- orthorhombic BaRu2P2 (Fmmm): r²SCAN lattice parameter a 5.707 Å, cell parameter along the b axis 5.709 Å, c-axis length 12.24 Å, density 6.688 g cm⁻³, ⟨dNN⟩ 2.539 Å, average distance d_avg from Ba to the 22 nearest atoms 3.700 Å